{"compound": "C6H16Br6N4O4Re", "space_group": "P-1, no. 2", "method": "r2SCAN+rVV10", "Re spin moment magnitude (with SOC) [μB]": 1.93, "net μ_spin (SOC) [μB per formula unit]": 2.94}
{"compound": "V2CuTe2O10", "space_group": "P-1, no. 2", "method": "r2SCAN+U", "Cu spin moment magnitude (with SOC) [μB]": 0.73}
{"compound": "AlNiPt2", "space_group": "I4/mmm, no. 139", "method": "DFT-r2SCAN", "Ni spin moment magnitude (with SOC) [μB]": 0.78, "net μ_spin (SOC) [μB per formula unit]": 0.94}
{"compound": "FePbTlBr5", "space_group": "C2/c, no. 15", "method": "r2SCAN+U+rVV10", "Fe spin moment magnitude (with SOC) [μB]": 3.56}
{"compound": "PuBiTl2Se4", "space_group": "P2/m, no. 10", "method": "r2SCAN+rVV10", "Pu spin moment magnitude (with SOC) [μB]": 4.62}
{"compound": "AlPtCoTi", "space_group": "F-43m, no. 216", "method": "DFT-r2SCAN", "Ti spin moment magnitude (with SOC) [μB]": 0.15, "Co spin moment magnitude (with SOC) [μB]": 1.69, "Pt spin moment magnitude (with SOC) [μB]": 0.19, "net μ_spin (SOC) [μB per formula unit]": 1.99}
{"compound": "NiCa2SbO6", "space_group": "P21/m, no. 11", "method": "r2SCAN+U", "Ni spin moment magnitude (with SOC) [μB]": 1.28, "net μ_spin (SOC) [μB per formula unit]": 1.00}
{"compound": "PuNpCsO6", "space_group": "C2/m, no. 12", "method": "r2SCAN+U", "Np spin moment magnitude (with SOC) [μB]": 0.92, "Pu spin moment magnitude (with SOC) [μB]": 2.57, "net μ_spin (SOC) [μB per formula unit]": 2.83}
{"compound": "Rb4La3NpSe8", "space_group": "R-3m", "method": "r2SCAN+rVV10", "Np spin moment magnitude (with SOC) [μB]": 3.60, "net μ_spin (SOC) [μB per formula unit]": 3.88}
{"compound": "Tl2VBr4Cl2", "space_group": "C2/m", "method": "r2SCAN+U+rVV10", "V spin moment magnitude (with SOC) [μB]": 1.00}
{"compound": "Au2Pd6Cr", "space_group": "P42/mnm, no. 136", "method": "DFT-r2SCAN", "Cr spin moment magnitude (with SOC) [μB]": 3.42}
{"compound": "BaPdIrO6", "space_group": "P312", "method": "DFT-r2SCAN", "Ir spin moment magnitude (with SOC) [μB]": 0.96, "O spin moment magnitude (with SOC) [μB]": 0.19}
{"compound": "AuMg3Ba", "space_group": "Pm-3m, no. 221", "method": "DFT-r2SCAN", "Ba spin moment magnitude (with SOC) [μB]": 0.22, "net μ_spin (SOC) [μB per formula unit]": 0.99}
{"compound": "IrNi3Mg2", "space_group": "R-3m, no. 166", "method": "DFT-r2SCAN", "Ni spin moment magnitude (with SOC) [μB]": 0.20, "net μ_spin (SOC) [μB per formula unit]": 0.58}
{"compound": "Pt2GdGe2", "space_group": "P4/nmm, no. 129", "method": "DFT-r2SCAN", "Gd spin moment magnitude (with SOC) [μB]": 7.07}
{"compound": "TaCr2O6", "space_group": "P-31m, no. 162", "method": "r2SCAN+U", "Cr spin moment magnitude (with SOC) [μB]": 2.15, "net μ_spin (SOC) [μB per formula unit]": 5.00}
{"compound": "PtU2Sb4", "space_group": "P-4m2, no. 115", "method": "r2SCAN+rVV10", "U spin moment magnitude (with SOC) [μB]": 2.17}
{"compound": "Pt4Pd2V", "space_group": "C2/m, no. 12", "method": "DFT-r2SCAN", "V spin moment magnitude (with SOC) [μB]": 1.31, "net μ_spin (SOC) [μB per formula unit]": 1.08}
{"compound": "Co2TaHf", "space_group": "Cmcm, no. 63", "method": "DFT-r2SCAN", "Ta spin moment magnitude (with SOC) [μB]": 0.17, "Co spin moment magnitude (with SOC) [μB]": 1.54, "net μ_spin (SOC) [μB per formula unit]": 2.86}
{"compound": "MoVTa2", "space_group": "P4/mmm, no. 123", "method": "DFT-r2SCAN", "V spin moment magnitude (with SOC) [μB]": 1.48}
{"compound": "Mg14CrBi", "space_group": "Amm2", "method": "DFT-r2SCAN", "Cr spin moment magnitude (with SOC) [μB]": 4.14}
{"compound": "V2PaFeO8", "space_group": "Cm, no. 8", "method": "r2SCAN+U", "Fe spin moment magnitude (with SOC) [μB]": 3.42, "net μ_spin (SOC) [μB per formula unit]": 3.00}
{"compound": "IrSr2Cs2O6", "space_group": "C2/m, no. 12", "method": "DFT-r2SCAN", "Ir spin moment magnitude (with SOC) [μB]": 1.14, "O spin moment magnitude (with SOC) [μB]": 0.17}
{"compound": "CuOsCl6", "space_group": "C2/m", "method": "r2SCAN+U+rVV10", "Cu spin moment magnitude (with SOC) [μB]": 0.59, "Os spin moment magnitude (with SOC) [μB]": 1.02}